[r2SCAN+rVV10] bare TiN(100) surface, reaction [C4H9S]* + HfCl4 → Cl* + [C4H9S]HfCl3 at a full inhibitor layer of butanethiol (bound by BuSH → C4H9S* + ½ H2; 5.6 per nm²), less one molecule per cell,, slab cell with a surface area of 1.78 nm² (remark: not checked against measurements; from a constrained structure, not a true saddle; the constraint may raise the top; the products lie above the transition state; the reference layer relaxed to a lower form): TS energy relative to separated reactants = 0.51 eV
[RPBE//r2SCAN+rVV10] Si(111) with a full layer of H, one on each top Si atom, etch step (*Si)GeCl3 + H(g) → *Si• + GeHCl3(g) (H• breaking the last Ge-Si back bond, from the Ge side), A = 1.15 nm² per surface cell (remark: r2SCAN+rVV10 missed its lab check on barriers; semilocal DFT tends to lower or remove radicals' barriers; the saddle covers only a later part of the step): TS energy relative to separated reactants = -0.02 eV
[optB88-vdW//r2SCAN+rVV10] a-SiO2 with a surface OH coverage of 4.1 per nm², reaction O-H* + Hf(OiPr)4 → O-Hf(OiPr)3* + iPrOH (Hf(OiPr)4 = tetraisopropoxohafnium) at a full inhibitor layer of acetic acid (bound by AcOH + OH* → C2H3O2* + H2O; 3.4 per nm²), less one molecule per cell,, slab cell with a surface area of 1.45 nm² (remark: not checked against measurements; an unconfirmed saddle; one patch of a glass that a learned potential made; the slab has a lower form): TS energy relative to separated reactants = -1.39 eV, activation energy E_a referenced to the adsorbed state = 0.59 eV, ΔE_TS = E_TS(with inhibitor) − E_TS(without inhibitor), best site on each surface = 0.21 eV
[optB88-vdW//r2SCAN+rVV10] bare Mo(110) surface, reaction [C6H5N]H* + Ru(EtCp)2 → [C6H5N]Ru(EtCp)* + EtCpH (Ru(EtCp)2 = bis(ethylcyclopentadienyl)ruthenium) at a full inhibitor layer of aniline (bound by aniline → C6H6N* + ½ H2; 2.6 per nm²), slab cell with a surface area of 1.54 nm² (remark: not checked against measurements): TS energy relative to separated reactants = 2.43 eV, activation energy E_a referenced to the adsorbed state = 3.32 eV, energy of the adsorbed products relative to the separated reactants = 2.21 eV, overall reaction energy, separated reactants to separated products = 1.65 eV
[rev-vdW-DF2//r2SCAN+rVV10] hydroxylated m-ZrO2(-111) surface (4.5 bridging OH/nm²), reaction O-H* + MoO2Cl2 → O-MoO2Cl* + HCl at a full inhibitor layer of (dimethylamino)trimethylsilane (bound by SiMe3(NMe2) + H* → SiC3H9* + C2H7N; 3.0 per nm²), less one molecule per cell,, slab cell with a surface area of 1.33 nm² (remark: not checked against measurements; from a constrained structure, not a true saddle; the products lie above the transition state): TS energy relative to separated reactants = -1.64 eV, ΔE_TS = E_TS(with inhibitor) − E_TS(without inhibitor), best site on each surface = 0.07 eV
[optB88-vdW//r2SCAN+rVV10] amorphous Al2O3 with 7.2 OH per nm², reaction O-H* + MoCl5 → O-MoCl4* + HCl at a full inhibitor layer of benzenethiol (bound by PhSH + OH* → C6H5S* + H2O; 2.7 per nm²), 1.11 nm² cell (remark: not checked against measurements; from a constrained structure, not a true saddle; one patch of a glass that a learned potential made; the slab has a lower form): TS energy relative to separated reactants = -0.08 eV, activation energy E_a referenced to the adsorbed state = 1.71 eV, ΔE_TS = E_TS(with inhibitor) − E_TS(without inhibitor), best site on each surface = 1.15 eV
[HSE06-D3(BJ)//r2SCAN+rVV10] a-HfO2 with a surface OH coverage of 6.7 per nm², reaction O-H* + HfCp(NMe2)3 → O-Hf(C5H5)(NMe2)2* + HNMe2 (HfCp(NMe2)3 = (cyclopentadienyl)tris(dimethylamido)hafnium) at a full inhibitor layer of iodoethane (bound by EtI → C2H5* + I*; 1.7 per nm²), less one molecule per cell,, slab cell with a surface area of 1.19 nm² (remark: not checked against measurements; one patch of a glass that a learned potential made): TS energy relative to separated reactants = -1.01 eV, activation energy E_a referenced to the adsorbed state = 0.61 eV, ΔE_TS = E_TS(with inhibitor) − E_TS(without inhibitor), best site on each surface = 0.73 eV, energy of the adsorbed products relative to the separated reactants = -1.56 eV, overall reaction energy, separated reactants to separated products = -1.38 eV
[ωB97M-V//r2SCAN+rVV10] AlN(0001) surface terminated by NH2 on three quarters of the top Al and by NH3 on the remaining quarter, reaction N-H* + MoOF4 → N-MoF4(OH)*, slab cell with a surface area of 1.00 nm² (remark: r2SCAN+rVV10 missed its lab check on barriers; a lower path may exist; other bonds change too; the polar slab has an unscreened field): TS energy relative to separated reactants = -0.01 eV
[rev-vdW-DF2//r2SCAN+rVV10] bare Ru(0001), reaction [I]* + Hf(NMe2)4 → NMe2* + [I]Hf(NMe2)3 (Hf(NMe2)4 = tetrakis(dimethylamido)hafnium) at a full inhibitor layer of iodoethane (bound by EtI → C2H4* + I* + ½ H2; 2.5 per nm²), 1.57 nm² cell (remark: not checked against measurements; from a constrained structure, not a true saddle; the products lie above the transition state): TS energy relative to separated reactants = 1.09 eV
[HSE06-D3(BJ)//r2SCAN+rVV10] amorphous Si3N4 with 4.3 NH2 and 4.3 NH per 100 Å² of surface, reaction [C5H9O2]* + HfCl4 → Cl* + [C5H9O2]HfCl3 at a full inhibitor layer of pivalic acid (bound by tBuCOOH + NH2* → C5H9O2* + NH3; 3.4 per nm²), slab cell with a surface area of 1.16 nm² (remark: not checked against measurements; from a constrained structure, not a true saddle; its edge-sharing tetrahedra may be unusually reactive; one patch of a glass that a learned potential made; the slab has a lower form): TS energy relative to separated reactants = 3.35 eV, activation energy E_a referenced to the adsorbed state = 3.80 eV
[r2SCAN+rVV10] bare W(110) surface, reaction Ru(EtCp)2 → Ru(EtCp)* + EtCp* (Ru(EtCp)2 = bis(ethylcyclopentadienyl)ruthenium) at a full inhibitor layer of butanal (bound by butanal → C4H7O* + ½ H2; 4.0 per nm²), slab cell with a surface area of 1.48 nm² (remark: not checked against measurements; from a constrained structure, not a true saddle; the inhibitors move aside, over an unknown barrier): TS energy relative to separated reactants = 5.09 eV, activation energy E_a referenced to the adsorbed state = 5.77 eV, ΔE_TS = E_TS(with inhibitor) − E_TS(without inhibitor), best site on each surface = 8.50 eV
[RPBE//r2SCAN+rVV10] bare Cu(111) surface, reaction CHO2* + H2O → HCOOH + OH* at a full inhibitor layer of HCOOH (bound by HCOOH → CHO2* + ½ H2; 6.7 per nm²), slab cell with a surface area of 1.48 nm² (remark: r2SCAN+rVV10 missed its lab check on layers' densities and losses): TS energy relative to separated reactants = 0.36 eV, energy of the adsorbed products relative to the separated reactants = 0.30 eV, overall reaction energy, separated reactants to separated products = -0.39 eV, byproduct desorption energy, E_des = -0.69 eV